Simulation summary

Bi₂Sb₂STe₅ [No. 160]
functional: r2SCAN+rVV10
lattice parameter a: 4.283 Å
lattice constant c: 60.82 Å
crystallographic density D_x: 6.866 g/cm³
mean nearest-neighbour (NN) spacing: 3.001 Å

SrPb₂Te₃ [No. 71]
functional: r2SCAN+rVV10+SOC
volume: 35 Å3/atom

In6NP4As [R3], -2% biaxial strain in the (0001) plane
functional: HSE06
calculated electronic band gap: 0.5 eV

Sr₄BaTe₅ [No. 139]
functional: r2SCAN+rVV10
hole effective mass (harmonic mean over directions): 0.382 m₀